Computed values

At the r2SCAN+rVV10 level, Ca₂Cu [Pnma, no. 62] shows a volume per atom of 30.1 Å^3/atom. According to r²SCAN, Al₃₅ZrN₃₆ [P3m1, no. 156] has a volume per atom of 10.5 Å^3/atom. At the HSE06 level, Ti₂VO₄ [Fdd2, no. 43] shows a volume per atom of 10.5 Å^3/atom. At the r²SCAN level, Ti₆ZnGa [Pmm2, no. 25] shows a volume per atom of 16.5 Å^3/atom.